DFT results

When FePdSbO6 [P-31c] is calculated with r2SCAN+U, the vibrational free energy (50 K) is 74 meV/atom, the vibrational free energy (100 K) is 73 meV/atom, the vibrational free energy (200 K) is 66 meV/atom, the vibrational free energy (298 K) is 53 meV/atom, the vibrational free energy (600 K) is -22 meV/atom and the vibrational free energy (1000 K) is -176 meV/atom. We ran r²SCAN on MgAl2SiN4 [I-42m] (600 K) and found that its frequency below which heat is carried in 100 nm grains (50%) is 222 cm-1 and its frequency below which heat is carried in 100 nm grains (90%) is 432 cm-1.